Compound  Symmetry  System  Method  Remark  Result
orthorhombic Pd₃B₂  Pbcn, no. 60  -  DFT (r2SCAN)  -  volume 11.9 Å³ per atom
ZnAl₂O₄ spinel (100) surface  Fd3̄m, no. 227  -  DFT (r2SCAN)  may be polar  surface energy 2.29 J/m²
w-BN  P63mc  compare: structure  RPBE against the same structure relaxed again  -  energy in RPBE above the lower structure in its try's report 164 meV per atom
monoclinic Ca₄HfAs₄  Cm, no. 8  -  DFT (r2SCAN)  -  magnetic moment 0.00 μB per atom
monoclinic CrXeF₆  P2₁/c, no. 14  -  r2SCAN+rVV10  -  volume 16.3 Å³ per atom
BaNiC  I4/mmm  -  DFT (r2SCAN)  the magnetic order is undecided  magnetic moment 0.03 μB per atom
rhombohedral RbSiB₃  R3̄m, no. 166  -  DFT (r2SCAN)  -  bulk modulus 83 GPa
Ca5LaCo6N6  C222  -  DFT (r2SCAN)  -  volume 15.2 Å³ per atom